Q: What does LDA give for In substituting for Ca in SrCa2F6 (space group I4/mmm) (25% In) (remark: doubtful)?
A: The net spin moment of the cell is 0.042 μB and the largest spin moment on one atom is 0.021 μB.

Task: estimate the PBE result for Co$_2$NiSi$_6$ (100) (space group No. 71) (7.5 Å thick film).
Answer: work function 5.01 eV

Task: estimate the PBEsol result for Cu substituting for Zn in ZnSiP2 (space group P3m1) (11.1% Cu).
Answer: lattice constant a 3.723 Å, lattice constant c 6.229 Å, mean distance from the doped site to its 4 nearest neighbours 2.216 Å and change in volume per atom -0.967 %

Task: estimate the rVV10 result for TiC (0001) (space group No. 194) (12.9 Å thick film) (remark: doubtful: it includes the strain energy of another functional's geometry).
Answer: surface energy 1.93 J/m²
When TiC (Fm-3m) is measured, the mean surface energy is 1.19 J/m² (polycrystal).